Calculations on tetragonal MgZrN2 in I4_1/amd with the RPA on formation and cohesion (on r2SCAN's orbitals) yield a RPA cohesive energy of 5.74 eV/atom. Calculations on rhombohedral KTiTe2 in R-3m (j: 0.0, bands: r2scan, kelvin: 600) with r2SCAN+DMFT on the frontier bands at 600 K with J = 0 eV, paramagnetic yield a persistent local magnetic moment along one axis in the paramagnetic state (frontier-band DMFT) of 1 μ_B. Calculations on the (100) face of monoclinic Ag4TeO5 in C2/c with DFT (r2SCAN) yield an IP of 5.52 eV. With DFT (r2SCAN), we obtain for hexagonal ordered MnTe0.5Se0.5 in P-6m2 a shear modulus μ of 26 GPa and a Young's modulus E of 69 GPa.